DFT results

compound  space group  system  theory  surface formation energy [J/m²]
Al2Cu2Se3S(001) surface  #5  -  r2SCAN+rVV10  0.66
InAgGeSe4(114) surface  #82  -  r2SCAN  0.49
NbTaB(151) surface  #63  -  r2SCAN+rVV10  3.50
Cr4CaC4(130) surface  #87  -  r2SCAN  1.65
In2PdSr(130) surface  #63  -  r2SCAN  0.74
In2Cu2Te3S(210) surface  #5  -  r2SCAN+rVV10  0.52
reidite (ZrSiO4)  I41/a  (103) surface  r2SCAN+rVV10  1.70
D03-ordered AlFe3(311) surface  -  -  r2SCAN  2.21
SnPt2Li2(2-10) surface  #2  -  r2SCAN+rVV10  1.16
Mn3Co4Ge  R-3m  (10-17) surface  r2SCAN  2.26
Be2GeSiP4(102) surface  #82  -  r2SCAN+rVV10  1.38
Pb2B2O5  P1  (011) surface  r2SCAN+rVV10  0.77